Within r2SCAN+rVV10, GaAl₅In₆S₆Se₆ in P31m, No. 157 (remark: doubtful: it includes the strain energy of another functional's geometry) is found to have an energy of mixing from InGaSSe and InAlSSe in the P3m1 structure of 2.286 meV/atom.